{"compound": "Fe2CoPt3", "system": "(010) film, about 11 Å thick ({110} on the underlying tetragonal axes), with Cu for the outermost Fe", "method": "HSE06", "workfunction [eV]": 4.79}
{"compound": "CaHg2", "space_group": "P6/mmm", "system": "(11-20) surface, 9.8 Å film", "method": "HSE06", "workfunction [eV]": 3.81}
{"compound": "InGa2As3", "space_group": "Pmm2", "system": "As(In)^0 defect, 24-atom host supercell, chemical potentials taken from the elemental phases", "method": "AM05", "remark": "doubtful: it includes the strain energy of another functional's geometry", "ΔEf [eV]": 1.61}
{"compound": "Hf2ZrVS8", "space_group": "P2/m", "system": "P(S) defect (next to 2 Hf and 1 V), 1 out of 16", "method": "r2SCAN+D3(BJ)", "substitution energy [eV]": 2.07}
{"compound": "YFeSi(100)", "space_group": "P4/nmm", "system": "6.0 Å thick film", "method": "r²SCAN", "remark": "doubtful", "workfunction [eV]": 3.22}
{"compound": "ramsdellite-type TiO2", "system": "Pb(Ti) defect, 1 out of 8", "measured": "undoped TiO2 (phase not stated): band gap 3.2 eV (pure)", "method": "revM06", "computed maximum bandgap in the neighbourhood of the Fermi energy [eV]": 5.769, "computed energy separation between the highest filled and lowest empty states [eV]": 5.769}
{"compound": "Ge3Si", "space_group": "Pmma", "system": "Al substituting for Ge (site 3 of 3), 1 in 24", "method": "HSE06", "substitution energy [eV]": 0.72}
{"compound": "MgHgSe2", "space_group": "I-42d", "system": "(110) surface, 6.4 Å film", "method": "PBEsol", "IP [eV]": 5.70}
{"compound": "D022 NbAl3", "system": "Be(Al) defect (site 1 of 2), 16.7% Be-doped", "method": "HISS", "density of states within about 0.4 eV of the Fermi energy [states/eV per atom]": 0.235}
{"compound": "Ti3Ta2Ge3", "space_group": "P63/mcm", "system": "neutral C interstitial, 32-atom cell, from the pure elements", "method": "r²SCAN", "ΔEf [eV]": -2.36}
{"compound": "WMo6(001)", "space_group": "I4/mmm", "system": "11.0 Å thick film", "method": "PBEsol", "density of states within about 0.2 eV of the Fermi energy [states/eV per atom]": 0.902}
{"compound": "CsMgBr3", "space_group": "P63/mmc", "system": "neutral Br interstitial, 30-atom cell, from the pure elements", "method": "r2SCAN+D3(BJ)", "remark": "doubtful: it includes the strain energy of another functional's geometry", "ΔEf [eV]": 1.09}
{"compound": "Cs3LaI6", "space_group": "P42/m", "system": "Br(I) defect (5-fold site), 1 out of 24", "method": "PBEsol", "computed maximum bandgap in the neighbourhood of the Fermi energy [eV]": 3.324, "computed energy separation between the highest filled and lowest empty states [eV]": 3.324}
{"compound": "Ga4BiSb3", "space_group": "P-43m", "method": "LDA", "volume [A^3/atom]": 28.9}
{"compound": "Ti3VMn4", "space_group": "P4/mmm", "system": "neutral V-on-Ti antisite (site 1 of 2), 32-atom cell, from the pure elements", "method": "TM", "remark": "doubtful: it includes the strain energy of another functional's geometry", "ΔEf [eV]": -0.10}
{"compound": "Ti5Mo3(110)", "space_group": "P4/mmm", "system": "6.7 Å thick film", "method": "r²SCAN", "mean nearest-neighbor separation [Å]": 2.620, "film thickness (nucleus to nucleus) [Å]": 4.457, "minimum distance between any two atoms [Å]": 2.572}
{"compound": "Hf3Ge2", "space_group": "P4/mbm", "system": "(101) surface, 6.5 Å film", "method": "HSE06", "remark": "doubtful: it includes the strain energy of another functional's geometry", "specific surface energy [J m⁻²]": 2.32}
{"compound": "MgBi2O6(001)", "space_group": "P42/mnm", "system": "9.8 Å thick film", "method": "LDA", "IP [eV]": 6.99}
{"compound": "Hg2ZnS3", "space_group": "C2", "system": "Ga(Hg) defect, 25% Ga-doped", "method": "HSE06+D3(BJ)", "computed maximum bandgap in the neighbourhood of the Fermi energy [eV]": 0.470, "computed energy separation between the highest filled and lowest empty states [eV]": 0.000}
{"compound": "LaLu3Te2SeS", "space_group": "Pm", "method": "r²SCAN", "transverse wave speed cT in a polycrystalline solid [km s⁻¹]": 2.059, "θD from the mean sound velocity [K]": 232.2}
{"compound": "Cd2Hg3S3Se2", "space_group": "Imm2", "system": "Li(i)^0 defect, 30-atom host supercell, chemical potentials taken from the elemental phases", "method": "HSE06", "remark": "doubtful: it includes the strain energy of another functional's geometry", "ΔEf [eV]": -0.59}
{"compound": "ordered Ga0.5Al0.5P", "space_group": "R-3m", "method": "r2SCAN+D4", "E_f [eV/atom]": -0.39}
{"compound": "Zr2TiVC4", "space_group": "R3m", "system": "Cr(V) defect, 1 out of 4", "method": "r2SCAN+rVV10", "density of states within about 0.4 eV of the Fermi energy [states/eV per atom]": 0.239, "spin polarization near the Fermi level [%]": -7.21, "net spin magnetisation per cell [Bohr magnetons]": 1.855, "maximum spin magnetic moment on a single atom [Bohr magnetons]": 2.103}
{"compound": "GeSb2Te4", "space_group": "Pbam", "system": "2D sheet, 2-layer", "method": "LDA", "electron affinity [eV]": 4.23}